Simulation summary

Q: What does transition-state theory on r2SCAN+rVV10 with rev-vdW-DF2's prefactor give for a single silicon adatom on bare TiN(111) ending in Ti (remark: this method missed its lab check on barriers; the program warned about an electronic state; the slab's magnetism may be an artefact)?
A: The adatom hop rate per path along the easy diffusion direction at 25 °C is 2.8e+08 s⁻¹, the adatom hop rate per path along the easy diffusion direction at 100 °C is 1.9e+09 s⁻¹, the adatom hop rate per path along the easy diffusion direction at 250 °C is 1.8e+10 s⁻¹ and the adatom hop rate per path along the easy diffusion direction at 400 °C is 6e+10 s⁻¹.

Q: What does transition-state theory on r2SCAN+rVV10 give for a single Au adatom on W(110) (remark: this method missed its lab check on barriers)?
A: The adatom hop rate per path along the easy diffusion direction at 25 °C is 3.8e+07 s⁻¹, the adatom hop rate per path along the easy diffusion direction at 100 °C is 2.9e+08 s⁻¹, the adatom hop rate per path along the easy diffusion direction at 250 °C is 2.9e+09 s⁻¹ and the adatom hop rate per path along the easy diffusion direction at 400 °C is 1e+10 s⁻¹.

Task: estimate the transition-state theory on r2SCAN+rVV10 with PBEsol's prefactor result for a single Co adatom on one layer of pseudomorphic Co on Cu(100) (remark: not checked against measurements; the added element's arrangement is assumed).
Answer: adatom hop rate per path along the easy diffusion direction at 25 °C 2.6 s⁻¹, adatom hop rate per path along the easy diffusion direction at 100 °C 700 s⁻¹, adatom hop rate per path along the easy diffusion direction at 250 °C 410000 s⁻¹ and adatom hop rate per path along the easy diffusion direction at 400 °C 1.4e+07 s⁻¹

Q: What does transition-state theory on PBEsol give for a lone Co ad-atom on Mo(100) (remark: the same calculation in r2SCAN+rVV10 missed its lab check on barriers; functionals disagree on its spin)?
A: The adatom hop rate per path along the easy diffusion direction at 25 °C is 5e-06 s⁻¹, the adatom hop rate per path along the easy diffusion direction at 100 °C is 0.019 s⁻¹, the adatom hop rate per path along the easy diffusion direction at 250 °C is 240 s⁻¹ and the adatom hop rate per path along the easy diffusion direction at 400 °C is 43000 s⁻¹.

Q: What does transition-state theory on r2SCAN+rVV10 give for the W monomer on a monolayer of Pt strained pseudomorphically to Ru(0001) (remark: not checked against measurements; the added element's arrangement is assumed; the prefactor is assumed, and may be tenfold off)?
A: The adatom hop rate per path along the easy diffusion direction at 25 °C is 7.8e+07 s⁻¹, the adatom hop rate per path along the easy diffusion direction at 100 °C is 9.4e+08 s⁻¹, the adatom hop rate per path along the easy diffusion direction at 250 °C is 1.8e+10 s⁻¹ and the adatom hop rate per path along the easy diffusion direction at 400 °C is 9.5e+10 s⁻¹.

Task: estimate the transition-state theory on PBEsol result for a single Cu adatom on Ta(110) with Co in a quarter of its top layer (remark: not checked against measurements; the added element's arrangement is assumed).
Answer: adatom hop rate per path along the easy diffusion direction at 25 °C 15 s⁻¹, adatom hop rate per path along the easy diffusion direction at 100 °C 2700 s⁻¹, adatom hop rate per path along the easy diffusion direction at 250 °C 1e+06 s⁻¹ and adatom hop rate per path along the easy diffusion direction at 400 °C 2.6e+07 s⁻¹

Task: estimate the transition-state theory on RPBE with r2SCAN+rVV10's prefactor result for an isolated Ir adatom on Ir(111) with 0.25 ML of W substituted into the surface layer (remark: not checked against measurements; the added element's arrangement is assumed).
Answer: adatom hop rate per path along the easy diffusion direction at 25 °C 2.4e-05 s⁻¹, adatom hop rate per path along the easy diffusion direction at 100 °C 0.065 s⁻¹, adatom hop rate per path along the easy diffusion direction at 250 °C 530 s⁻¹ and adatom hop rate per path along the easy diffusion direction at 400 °C 78000 s⁻¹

Q: What does transition-state theory on r2SCAN+rVV10 with PBEsol's prefactor give for a single Cu adatom on two layers of pseudomorphic Ir on Rh(111) (remark: not checked against measurements; the program warned about an electronic state; the slab's magnetism may be an artefact; the added element's arrangement is assumed; only a scale, as the barrier is under 3 kT)?
A: The adatom hop rate per path along the easy diffusion direction at 400 °C is 1.4e+11 s⁻¹.